DFT results

Within PBE0-D3(BJ)/SMD//B3LYP-D4, the aqueous cleavage of the In-O bond of [In(OH)3-OSi(OH)3]⁻ (a cluster model of a silicate of In) by HF with H3O⁺ (3 further explicit waters, etchant at 1 mol/L, its parts already together, a path on which the metal first binds the new group) (remark: this method missed its lab check; the change with temperature is unreliable; the metal has fewer neighbors than in many solids, so may react far more easily than its film; the metal may hold too few waters; ωB97M-V's barriers on metals are below measured ones; forms with a further bridge, which can be much lower, were left out) is found to have a log10 of the reaction rate per bond in 1/s from the Eyring equation at 80 °C with the preassociated etchant complex at 1 M of 7.8.